Calculated properties

Compound  Theory  Remark  Result
body-centered tetragonal In (101)/cubic YPd3 (111) interface  r²SCAN+rVV10  -  work of separation W_sep 2.38 J/m²; d_min (film–substrate) 2.71 Å; ΔΦ (In relative to YPd3) -0.169 eV
fcc Pt (110)/monoclinic LaTaO4 (100) interface  r²SCAN+rVV10  this method failed a lab check: work of separation  work of separation W_sep 1.75 J/m²
orthorhombic SiSe2 (110)/cubic AlP (110) interface  r²SCAN+rVV10  -  work of separation W_sep 0.276 J/m²; d_min (film–substrate) 2.83 Å; interface dipole potential -1.04 eV
P-3m1 CaMg2Bi2(10-11) on Fm-3m BaS(100)  r²SCAN+rVV10  -  work of separation W_sep 0.650 J/m²; d_min (film–substrate) 2.47 Å; interface dipole potential 1.42 eV
tetragonal HfH2 (101)/hexagonal Ru (0001) interface, coincidence cell 3  r²SCAN+rVV10  -  work of separation W_sep 3.85 J/m²; d_min (film–substrate) 1.83 Å; ΔΦ (HfH2 relative to Ru) -1.30 eV
P63/m Si3N4(11-20) on I-42d ZnGeAs2(101)  r²SCAN+rVV10  -  work of separation W_sep 1.67 J/m²; d_min (film–substrate) 1.89 Å; interface dipole potential 2.47 eV
Ag(001) on Li2O(110) (antifluorite structure)  r²SCAN+rVV10  this method failed a lab check: a work of adhesion's change between two substrates  work of separation W_sep 0.770 J/m²; work of adhesion (capped at twice the metal surface energy) 0.772 J/m²; angle of contact 114 deg
bcc Na (100)/bcc Nb (100) interface, coincidence cell 4  r²SCAN+rVV10  -  work of separation W_sep 1.07 J/m²; d_min (film–substrate) 3.33 Å; ΔΦ (Na relative to Nb) -0.960 eV
Pm-3m ThTe(110) on Fm-3m TaN(100)  r²SCAN+rVV10  -  work of separation W_sep 1.84 J/m²; d_min (film–substrate) 2.43 Å; ΔΦ (ThTe relative to TaN) -0.467 eV
Pm-3m LaPd3(100) on Fm-3m PbSe(100)  r²SCAN+rVV10  this method failed a lab check: work of separation  work of separation W_sep 1.62 J/m²
Pnma GeSe(001) on Fm-3m BaO(100), fit 2  r²SCAN+rVV10  -  work of separation W_sep 0.421 J/m²; d_min (film–substrate) 1.79 Å; interface dipole potential 1.81 eV
Im-3m W(100) on Fm-3m NbN(100)  r²SCAN+rVV10  -  work of separation W_sep 6.63 J/m²; d_min (film–substrate) 2.11 Å; ΔΦ (W relative to NbN) 0.943 eV